Simulation summary

At the ωB97X-D3(BJ) level, gaseous WPhCl5⁻ (doublet, anion of: pentachloro(phenyl)tungsten) shows a W-C distance (center to ligand) of 2.182 Å, a shortest W-Cl distance (center to ligand) of 2.297 Å, a longest W-Cl distance (center to ligand) of 2.389 Å, a smallest C-W-Cl angle of 86 degrees, a largest C-W-Cl angle of 180 degrees and a smallest Cl-W-Cl angle of 89 degrees.

At the ωB97X-D3(BJ) level, the reactant complex of the gas-phase protolysis WH2Cp2 + HI → WH2CpI + CpH (calculated as a singlet) shows a W-C distance (bond that the reaction breaks) of 2.23 Å, a W-C Mayer bond order (bond that the reaction breaks) of 2.49, a H-I distance (bond that the reaction breaks) of 1.66 Å, a H-I Mayer bond order (bond that the reaction breaks) of 0.81, a W-I distance (bond that the reaction forms) of 4.22 Å and a W-I Mayer bond order (bond that the reaction forms) of 0.07.

At the ωB97X-D3(BJ) level, the product complex of the gas-phase protolysis WH2Cp2 + HI → WH2CpI + CpH (calculated as a singlet) shows a W-C distance (bond that the reaction breaks) of 2.22 Å, a W-C Mayer bond order (bond that the reaction breaks) of 2.45, a H-I distance (bond that the reaction breaks) of 4.48 Å, a H-I Mayer bond order (bond that the reaction breaks) of 0.00, a W-I distance (bond that the reaction forms) of 2.79 Å and a W-I Mayer bond order (bond that the reaction forms) of 0.91.

At the ωB97X-D3(BJ) level, gaseous W(iPr)Cl5 (name: pentachloro(isopropyl)tungsten) shows a W-C distance (center to ligand) of 2.165 Å, a shortest W-Cl distance (center to ligand) of 2.264 Å, a longest W-Cl distance (center to ligand) of 2.345 Å, a smallest C-W-Cl angle of 77 degrees, a largest C-W-Cl angle of 153 degrees and a smallest Cl-W-Cl angle of 79 degrees.

At the ωB97X-D3(BJ) level, the metathesis reaction WCl$_6$ + Zn(C$_2$H$_5$)$_2$ → W(C$_2$H$_5$)Cl$_5$ + Zn(C$_2$H$_5$)Cl in the gas phase shows a W-C distance (new bond in the first product) of 2.13 Å, a W-C Mayer bond order (new bond in the first product) of 1.05, a Hirshfeld charge on the W in the first product of 0.56 e, a Zn-Cl distance (new bond in the second product) of 2.11 Å, a Zn-Cl Mayer bond order (new bond in the second product) of 1.02 and a Hirshfeld charge on the Zn in the second product of 0.50 e.